We ran DFT-r2SCAN on EuCu₂Ga₃ (space group P6/mmm, #191) and found that its ΔHf is -0.39 eV/atom. We ran DFT-r2SCAN on Sr₃Tc₂O₇ (space group I4/mmm, #139) and found that its V/N is 13.3 A^3/atom. We ran DFT-r2SCAN on FePt₅ (space group Amm2, #38) and found that its DOS at EF is 0.84 per eV per atom. When LaNiIn (space group P6̄2m, #189) is calculated with DFT-r2SCAN, the real part of the dielectric constant at a wavelength of 633 nm is -4.1 and the imaginary part of the dielectric constant at a wavelength of 633 nm is 20. When Ta(PO4)2 (space group Pnma) is calculated with DFT-r2SCAN, the me*[010] is 1.0 m₀. We ran DFT-r2SCAN on Ag₂PtCl₂F₄ (space group C2/m, #12) and found that its Pt–F nearest-neighbor distance is 1.96 Å, its Pt–Cl nearest-neighbor distance is 2.31 Å and its Ag–F nearest-neighbor distance is 2.52 Å. We ran DFT-r2SCAN on Ti5WZn4 (space group P4/mmm) and found that its DOS at EF is 0.51 per eV per atom. When Sr₆Si₂O (space group P2₁/c, #14) is calculated with DFT-HSE06, the calculated Eg is 0.58 eV. We ran DFT-r2SCAN on ZrSb2 (space group Pnnm) and found that its DOS at EF is 0.17 per eV per atom. When Y3CBi (space group P4/mbm) is calculated with DFT-r2SCAN, the DOS at EF is 0.61 per eV per atom. When Pb₂GeBr₆ (space group P3̄1m, #162) is calculated with r²SCAN+rVV10, the me* (DOS) is 0.48 m₀, the conduction-band effective DOS at 300 K is 8.3e+18 cm⁻³, the energy separation to the next conduction band is 1.23 eV, the mh* is 1.2 m₀, the hole DOS effective mass is 1.1 m₀ and the NV (300 K) is 3e+19 cm⁻³. When Au₂Bi₃ (space group P2₁/m, #11) is calculated with r²SCAN+rVV10, the Bader volume averaged over Au sites is 24.6 Å³ and the Bader volume averaged over Bi sites is 29.9 Å³. When K(F₂)₂(HF₂) (space group C2/m, #12) is calculated with DFT-r2SCAN, the me*[100] is 2.1 m₀, the me*[010] is 8.9 m₀ and the electron effective mass perpendicular to the ab plane is 33 m₀. We ran r²SCAN shifted to the HSE06 gap on Pb₈O₅(AsO₄)₂ (space group C2/m, #12) and found that its direct-transition absorption onset at α = 1 × 10⁴ cm⁻¹ is 3.44 eV, its calculated absorption onset relative to the band gap is 0.30 eV, its direct-transition absorption onset at α = 10 × 10⁴ cm⁻¹ is 4.13 eV, its direct optical absorption coefficient α at λ = 589 nm is 0.00 per μm and its ideal solar conversion efficiency of a 0.5 micron thick PV cell without phonon-assisted absorption is 1.3 %. We ran DFT-r2SCAN on Sc₅Ni₄Pd (space group P4/mmm, #123) and found that its V/N is 16.0 A^3/atom. When CoMnS₄ (space group P2₁/c, #14) is calculated with DFT-r2SCAN, the ρ × λ (worst axis) is 113 ×10⁻¹⁶ Ω m² and the spin polarisation of the current is 100 %.